First-principles data

With HSE06 on r2SCAN geometries, we obtain for an O atom (bonded to 2 In and 2 Zn at 1.93 to 2.16 Å) in low-density a-InGaZnO$_{4}$ (ρ = 5.24 g/cm³) (melt-quench model no. 2, without defects) (remark: such values missed their lab check; a learned potential made the glass) a quadrupole coupling C_Q of ¹⁷O of 2.37 MHz.

With r2SCAN meta-GGA, we obtain for an O atom (bonded to 1 In, 2 Ga and 1 Zn; 2.62 Å from the defect) at an O vacancy holding two H (charge +2; as one H on metal and a hydroxyl; the missing O was bonded to 2 In, 1 Ga and 1 Zn; nearest metals Zn at 2.0 Å, Ga at 2.1 Å, In at 2.5 Å, In at 2.9 Å and Ga at 3.2 Å) in amorphous In-Ga-Zn oxide (In:Ga:Zn = 1:2:1) (remark: such values missed their lab check; a learned potential made the glass) a quadrupole coupling C_Q of ¹⁷O of 2.96 MHz and a field-gradient asymmetry η of 0.82.

With LAK on r2SCAN geometries, we obtain for an O atom (bonded to 1 In, 1 Ga and 1 Zn at 1.85 to 2.12 Å) in a-In–Ga–Zn–O with cation ratio In:Ga:Zn = 2:1:3 (melt-quench model no. 1, without defects) (remark: such values missed their lab check; a learned potential made the glass) a quadrupole coupling C_Q of ¹⁷O of 4.10 MHz.

Calculations on an O atom (bonded to 2 In and 2 Ga; 3.56 Å from the defect) at interstitial H (charge +1; as a hydroxyl; nearest metals Ga at 2.4 Å, Zn at 2.5 Å, Ga at 2.5 Å, Ga at 2.8 Å and In at 2.9 Å) in amorphous In-Ga-Zn oxide (In:Ga:Zn = 2:2:1) with LAK on r2SCAN geometries (remark: such values missed their lab check; a learned potential made the glass; includes a lasting rearrangement of the glass) yield a quadrupole coupling C_Q of ¹⁷O of -2.04 MHz.